We ran ωB97M-V//ωB97X-D3(BJ) on the polar dissociation of an isolated SiClBr$_{3}$ molecule to SiClBr$_{2}$⁺ and Br⁻ by electron impact (remark: not checked against measurements) and found that its thermochemical threshold energy at 0 K is 8.17 eV.
We ran r²SCAN-D4//ωB97X-D3(BJ) on the gas-phase ion-pair formation e⁻ + Si(NHSiMe3) → Si⁻ + NHSiMe3⁺ (rearranged) + e⁻ (remark: not checked against measurements) and found that its thermochemical threshold energy at 0 K is 8.74 eV.
We ran r²SCAN-D4//ωB97X-D3(BJ) on the gas-phase dissociative electron attachment e⁻ + Ti(NMe2)(OH) → Ti(NMe2)⁻ + OH (remark: not checked against measurements) and found that its thermochemical threshold energy at 0 K is 4.72 eV.
We ran r²SCAN-D4//ωB97X-D3(BJ) on the gas-phase dissociative electron attachment e⁻ + SiF3(StBu) → SiF3⁻ + StBu (remark: not checked against measurements) and found that its thermochemical threshold energy at 0 K is 1.74 eV.
When the gas-phase electron-impact dissociative ionization RhBr(CO)$_{2}$ + e⁻ → Br⁺ + Rh(CO)$_{2}$ + 2e⁻ is calculated with B2GP-PLYP-D3(BJ)//ωB97X-D3(BJ) (remark: not checked against measurements), the thermochemical threshold energy at 0 K is 14.85 eV.
When dissociative electron attachment to gas-phase GaH$_{2}$(NH$_{3}$) producing GaH$_{2}$⁻ and NH$_{3}$ is calculated with CCSD(T)//ωB97X-D3(BJ) (remark: not checked against measurements), the thermochemical threshold energy at 0 K is -0.49 eV.
We ran B2GP-PLYP-D3(BJ)//ωB97X-D3(BJ) on the gas-phase dissociative electron attachment e⁻ + Hf(tBu)(OMe)3 → Hf(OMe)3 + tBu⁻ (remark: not checked against measurements) and found that its thermochemical threshold energy at 0 K is 3.10 eV.
We ran ωB97M-V//ωB97X-D3(BJ) on the gas-phase dissociative ionization e⁻ + AlMe2(NH3) → AlMe2⁺ + NH3 + 2 e⁻ (remark: not checked against measurements) and found that its thermochemical threshold energy at 0 K is 6.79 eV.
When the gas-phase dissociative ionization e⁻ + IrCp(C2H4) → IrCp⁺ + C2H4 + 2 e⁻ is calculated with r²SCAN-D4//ωB97X-D3(BJ) (remark: not checked against measurements), the thermochemical threshold energy at 0 K is 9.59 eV.
We ran PBE0-D3(BJ)//ωB97X-D3(BJ) on the gas-phase ion-pair formation e⁻ + NbF5(OH2) → NbF5⁻ + H2O⁺ + e⁻ (remark: not checked against measurements) and found that its thermochemical threshold energy at 0 K is 11.33 eV.
When dissociative electron attachment to gas-phase IrF(CO) producing IrF⁻ and CO is calculated with B2GP-PLYP-D3(BJ)//ωB97X-D3(BJ) (remark: not checked against measurements), the thermochemical threshold energy at 0 K is 1.21 eV.
When the gas-phase dissociative ionization e⁻ + ZrCpCl3 → ZrCl3 + Cp⁺ + 2 e⁻ is calculated with ωB97M-V//ωB97X-D3(BJ) (remark: not checked against measurements), the thermochemical threshold energy at 0 K is 12.54 eV.